{"formula": "trigonal NaMn3S6(0001)", "sg": "P-3m1", "xc": "r2SCAN+rVV10", "surface energy γ [J m-2]": 0.19}
{"formula": "monoclinic Pb3GeO5(100)", "sg": "P21", "xc": "r2SCAN", "surface energy γ [J m-2]": 0.41}
{"formula": "tetragonal MnFe7(101)", "sg": "I4/mmm", "xc": "r2SCAN", "surface energy γ [J m-2]": 2.35}
{"formula": "HfRhGa", "sg": "P-62m", "case": "(11-20) surface", "xc": "r2SCAN", "surface energy γ [J m-2]": 2.04}